Simulation summary

compound, symmetry, functional, remark, energy of mixing from Cs2CuMnCl6 and Cs2CuMnI6 in the I4/mmm structure [meV/atom]
MnCuCs₂I₅Cl, Fmm2, M06-SX, doubtful: it includes the strain energy of another functional's geometry, 16.34
MnCuCs₂I₂Cl₄, Fmmm, r²SCAN, doubtful: the cell and its end members may not have kept one structure, 20.73
Cs2CuMnI3Cl3, Fmm2, r²SCAN+rVV10, doubtful: the cell and its end members may not have kept one structure, 21.60